| Crystal | Space group | Theory | Result |
|---|---|---|---|
| tetragonal ordered AlAs0.5P0.5 | P-4m2, #115 | DFT (r2SCAN) | r2SCAN electronic dielectric constant 7.75 |
| PbCuF4 | I4/mcm | DFT (PBEsol) | area-weighted mean surface energy from the Wulff construction 0.35 J/m2; surface area fraction of the dominant form on the equilibrium crystal shape 37 %; Wulff shape flatness 1; elongation of the equilibrium crystal habit 1.02; Wadell sphericity of the Wulff polyhedron 0.95; E_form (5 nm NP) -1.877 eV per atom |
| orthorhombic CaKBr3 | Pnma, #62 | r2SCAN+rVV10 | cell volume per atom 32.4 Å³/atom |
| tetragonal SnKTe2 | I4/mcm, #140 | r2SCAN+rVV10 | cell volume per atom 34.1 Å³/atom |